Calculated properties

| Compound | Case | Functional | Remark | Result |
|---|---|---|---|---|
| extra H atom at an interstitial site near the amorphous HfO$_2$/amorphous Al$_2$O$_3$ interface | within amorphous Al$_2$O$_3$, 1.9 Å off interface 2, attached to 1 O in charge state q = +1, to 2 Hf in charge state q = -1 | TASK | one site in one model; its depth differs with its charge; the same calculation in HSE06 missed its lab check | trap energy E$_T$ − E$_V$ for the +1/-1 transition, with respect to the a-HfO$_2$ valence band 2.90 eV |
| extra H atom at an interstitial site near the amorphous HfO$_2$/amorphous SiO$_2$ interface | within amorphous HfO$_2$, 3.8 Å off interface 1, attached to 1 O in charge state q = +1, to 3 Hf in charge state q = -1 | TASK | one site in one model; one charge is only metastable; the same calculation in HSE06 missed its lab check | trap energy E$_T$ − E$_V$ for the +1/0 transition, with respect to the a-HfO$_2$ valence band 5.64 eV |